Simulation summary

According to B3LYP-D4/C-PCM with no outer waters, Y(OH)$_4$(H$_2$O)$_2$⁻ (aq) (dist. oct., spin mult. 1) has a min. bond length (Y-OH) of 2.171 angstrom, an Y–OH bond length (max) of 2.255 angstrom and a distance between yttrium and the coordinated water oxygen of 2.604 angstrom.